## Cu2CdPbTe4 (I-42m)
r²SCAN results
formation energy: -0.24 eV per atom

## CuC2N3 (Cmcm)
vdW-DF3-opt1 results
remark: doubtful: it relaxed to a cell whose proportions differ from the given one's by over 8%
formation energy: 0.29 eV per atom

## Cd5S2Se3 (R3m)
PET-OMAD-S (machine-learned potential) results
formation energy: -0.59 eV per atom

## Cd3ZnTe4 (Pm)
SCAN+rVV10 results
remark: doubtful: it includes the strain energy of another functional's geometry
formation energy: -0.43 eV per atom

## Sn4S5 (I4/m)
GGA-PBEsol results
formation energy: -0.43 eV per atom

## TaNbAs2P2 (P-1)
HSE results
formation energy: -0.72 eV per atom

## VPd2Au (P4/mmm)
GGA-PBEsol results
formation energy: -0.22 eV per atom

## Pt4Al3Sn5 (P-43m)
r2SCAN-L results
formation energy: -0.56 eV per atom

## BaLaAg2Sn2 (P-3m1)
r²SCAN results
formation energy: -0.65 eV per atom

## Ti2WNbC4 (P4mm)
GGA-PBEsol results
formation energy: -0.63 eV per atom

## AgPbInS3 (Cm)
SCAN+rVV10 results
formation energy: -0.50 eV per atom

## CaAl2Te4 (I422)
AM05 results
remark: doubtful: it includes the strain energy of another functional's geometry
formation energy: -0.71 eV per atom